Formula & Space group & Functional & Result \\
\hline
Se8 Ta3 W1 & Cm & r2SCAN+rVV10 & W-site V_zz 15.1 ×10²¹ V/m²; EFG asymmetry parameter η at the W site 0.83 \\
Co5Ni4Pt4 & I4/m & r²SCAN & Ni-site V_zz 1.32 ×10²¹ V/m²; EFG asymmetry parameter η at the Ni site 0.32; Ni quadrupolar coupling constant C_Q (absolute value) 5.18 MHz; highest Ni NQR frequency 2.63 MHz \\
C3 Sc1 Ta2 & Immm & r²SCAN & Sc-site V_zz -1.54 ×10²¹ V/m²; EFG asymmetry parameter η at the Sc site 0.45; Sc quadrupolar coupling constant C_Q (absolute value) 8.19 MHz; highest Sc NQR frequency 1.72 MHz; Ta-site V_zz -3.36 ×10²¹ V/m²; EFG asymmetry parameter η at the Ta site 0.23 \\
Co2 V1 Zn1 & P4/mmm & r²SCAN & V-site V_zz 1.96 ×10²¹ V/m²; EFG asymmetry parameter η at the V site 0.15; V quadrupolar coupling constant C_Q (absolute value) 2.46 MHz; highest V NQR frequency 0.527 MHz; Co-site V_zz -2.81 ×10²¹ V/m²; EFG asymmetry parameter η at the Co site 0.74 \\
Ag1 Al2 Au4 Zn1 & R-3m & r²SCAN & Ag-site V_zz 0.81 ×10²¹ V/m²; EFG asymmetry parameter η at the Ag site 0.00; Zn-site V_zz -0.96 ×10²¹ V/m²; EFG asymmetry parameter η at the Zn site 0.00; Zn quadrupolar coupling constant C_Q (absolute value) 2.84 MHz; highest Zn NQR frequency 0.853 MHz \\
Rh4PdAl5 & P4/mmm & r²SCAN & Pd-site V_zz 0.70 ×10²¹ V/m²; EFG asymmetry parameter η at the Pd site 0.00; Pd quadrupolar coupling constant C_Q (absolute value) 11.2 MHz; highest Pd NQR frequency 3.35 MHz \\
B2 Ba4 N4 O1 & Cmce & r²SCAN & B-site V_zz -3.40 ×10²¹ V/m²; EFG asymmetry parameter η at the B site 0.03; B quadrupolar coupling constant C_Q (absolute value) 3.33 MHz; highest B NQR frequency 1.67 MHz; O-site V_zz 1.49 ×10²¹ V/m²; EFG asymmetry parameter η at the O site 0.09 \\
beta-PaH3 & - & r²SCAN & H-site V_zz -0.19 ×10²¹ V/m²; EFG asymmetry parameter η at the H site 0.27; H quadrupolar coupling constant C_Q (absolute value) 0.013 MHz; highest H NQR frequency 0.010 MHz \\
Cu1 Li2 Se4 Ta1 & P-42m & r2SCAN+rVV10 & Li-site V_zz -0.05 ×10²¹ V/m²; EFG asymmetry parameter η at the Li site 0.36; Li quadrupolar coupling constant C_Q (absolute value) 0.048 MHz; highest Li NQR frequency 0.025 MHz; Cu-site V_zz -1.46 ×10²¹ V/m²; EFG asymmetry parameter η at the Cu site 0.00 \\
Sr5AuZn2 & I4/mcm & r²SCAN & Zn-site V_zz -3.92 ×10²¹ V/m²; EFG asymmetry parameter η at the Zn site 0.51; Zn quadrupolar coupling constant C_Q (absolute value) 11.6 MHz; highest Zn NQR frequency 3.32 MHz \\
In3 S1 Y5 & P63/mcm & r²SCAN & In-site V_zz 15.3 ×10²¹ V/m²; EFG asymmetry parameter η at the In site 0.31; In quadrupolar coupling constant C_Q (absolute value) 286 MHz; highest In NQR frequency 47.4 MHz; S-site V_zz -1.68 ×10²¹ V/m²; EFG asymmetry parameter η at the S site 0.00 \\
Ag1 Sc1 Zn11 & C2/m & r²SCAN & Sc-site V_zz -0.35 ×10²¹ V/m²; EFG asymmetry parameter η at the Sc site 0.77; Sc quadrupolar coupling constant C_Q (absolute value) 1.87 MHz; highest Sc NQR frequency 0.375 MHz; Ag-site V_zz 2.36 ×10²¹ V/m²; EFG asymmetry parameter η at the Ag site 0.79 \\
Mn3Cr3S8 & R-3m & r²SCAN & Cr-site V_zz -0.83 ×10²¹ V/m²; EFG asymmetry parameter η at the Cr site 0.63; Cr quadrupolar coupling constant C_Q (absolute value) 3.02 MHz; highest Cr NQR frequency 1.61 MHz \\
B3 Ba2 O9 Sc1 Zn1 & P-1 & r²SCAN & Zn-site V_zz 8.64 ×10²¹ V/m²; EFG asymmetry parameter η at the Zn site 0.14; Zn quadrupolar coupling constant C_Q (absolute value) 25.5 MHz; highest Zn NQR frequency 7.62 MHz; Sc-site V_zz 2.19 ×10²¹ V/m²; EFG asymmetry parameter η at the Sc site 0.53 \\
Bi1 Br1 Mg1 S2 & C2/m & r²SCAN & Bi-site V_zz -33.9 ×10²¹ V/m²; EFG asymmetry parameter η at the Bi site 0.19; Bi quadrupolar coupling constant C_Q (absolute value) 346 MHz; highest Bi NQR frequency 57.6 MHz; Br-site V_zz -10.1 ×10²¹ V/m²; EFG asymmetry parameter η at the Br site 0.23 \\
Al3 La3 Mn1 Sn2 & P-62m & r²SCAN & La-site V_zz 7.46 ×10²¹ V/m²; EFG asymmetry parameter η at the La site 0.71; La quadrupolar coupling constant C_Q (absolute value) 37.1 MHz; highest La NQR frequency 7.53 MHz; Mn-site V_zz -3.79 ×10²¹ V/m²; EFG asymmetry parameter η at the Mn site 0.00 \\
Ce5 N6 Y1 & C2/m & r²SCAN & Y-site V_zz 0.28 ×10²¹ V/m²; EFG asymmetry parameter η at the Y site 0.09 \\
Na3YU2Te6 & C2/m & r2SCAN+rVV10 & Y-site V_zz -0.29 ×10²¹ V/m²; EFG asymmetry parameter η at the Y site 0.44 \\
MgHfZn4 & P6/mmm & r²SCAN & Mg-site V_zz -1.80 ×10²¹ V/m²; EFG asymmetry parameter η at the Mg site 0.00; Mg quadrupolar coupling constant C_Q (absolute value) 8.68 MHz; highest Mg NQR frequency 2.61 MHz; Hf-site V_zz -5.82 ×10²¹ V/m²; EFG asymmetry parameter η at the Hf site 0.00 \\
NaAg2RuBr8 & P2/m & r2SCAN+rVV10 & Ru-site V_zz 10.2 ×10²¹ V/m²; EFG asymmetry parameter η at the Ru site 0.91; Ru quadrupolar coupling constant C_Q (absolute value) 114 MHz; highest Ru NQR frequency 30.6 MHz \\
Co1 Fe4 & Fmmm & r²SCAN & Co-site V_zz -3.20 ×10²¹ V/m²; EFG asymmetry parameter η at the Co site 0.07; Co quadrupolar coupling constant C_Q (absolute value) 32.5 MHz; highest Co NQR frequency 6.95 MHz \\
Pd1 Pt2 Sn3 Y3 & P-62m & r²SCAN & Sn-site V_zz 9.46 ×10²¹ V/m²; EFG asymmetry parameter η at the Sn site 0.08 \\
Cu2 K1 Li1 Se2 & P-3m1 & r²SCAN & K-site V_zz -1.37 ×10²¹ V/m²; EFG asymmetry parameter η at the K site 0.00; K quadrupolar coupling constant C_Q (absolute value) 2.00 MHz; highest K NQR frequency 1.00 MHz; Li-site V_zz 0.018 ×10²¹ V/m²; EFG asymmetry parameter η at the Li site 0.00 \\
As2 Fe1 Ti3 & P-4m2 & r²SCAN & Fe-site V_zz -3.34 ×10²¹ V/m²; EFG asymmetry parameter η at the Fe site 0.79; As-site V_zz -3.45 ×10²¹ V/m²; EFG asymmetry parameter η at the As site 0.96; As quadrupolar coupling constant C_Q (absolute value) 26.0 MHz; highest As NQR frequency 14.8 MHz \\